DFT results

Ga2SeS (R3m), R3m order with 33% unlike pairs | rev-vdW-DF2 | mean atomic volume: 23.4 Å³ per atom
TaSi3C4 (Amm2), at 12 GPa | GFN1-xTB (tight binding) | mean atomic volume: 11.2 Å³ per atom
tetragonal AgCuHgGeTe4 (I-4), uniaxial strain ∥ [110]: -0.8% | DFT-PBEsol | mean atomic volume: 29.5 Å³ per atom
K4Li2AlGaP4 (I222) | DFT-HSE06 | mean atomic volume: 23.1 Å³ per atom